AlGa<sub>3</sub>P<sub>4</sub> in Amm2 by r²SCAN -> mean Ga–neighbor distance (4 nearest neighbors) 2.368 Å
AuSH in P-1 by rVV10 (remark: doubtful: it relaxed to a cell whose proportions differ from the given one's by over 8%) -> ΔH<sub>f</sub> -0.07 eV/atom
C2ClNO in P-1, at 6 GPa by PET-OMAD-S+D3(BJ) (machine-learned potential) (remark: without LO-TO splitting) -> highest Γ-point phonon frequency 2270 cm^-1
Mg<sub>2</sub>In<sub>2</sub>O<sub>5</sub> in R3m, +1.5% uniaxial strain along [0001] by PBEsol (remark: without LO-TO splitting) -> highest Γ-point phonon frequency 675 cm^-1
V2CP MAX phase in P63/mmc by HSE06 -> mean atomic volume 10.7 Å^3/atom
Zr4C5 in I4/m by HSE06 (remark: without LO-TO splitting) -> highest Γ-point phonon frequency 572 cm^-1
Ag<sub>2</sub>SiS<sub>2</sub>Te in Imm2 by LDA -> calculated lowest direct bandgap 0.632 eV
Y<sub>2</sub>Ru<sub>2</sub>GeSi in P4mm, at 4 GPa by HSEsol -> DOS within ~0.2 eV of E<sub>F</sub> 0.493 states/eV per atom
AgIn2Ga in Cm by BEEF-vdW (remark: doubtful) -> DOS within ~0.2 eV of E<sub>F</sub> 0.354 states/eV per atom, mean carrier speed at the Fermi energy 10.03 10⁵ m/s
MgHg<sub>3</sub>ZnTe<sub>5</sub> in R3m, -1.2% uniaxial strain along [11-20] by HSE06 -> calculated band gap 0.50 eV
MgHfGa6 in P4/mmm by PBEsol -> mean atomic volume 16.9 Å^3/atom
RbNCO in R3m by HSE06 -> calculated lowest direct bandgap 5.868 eV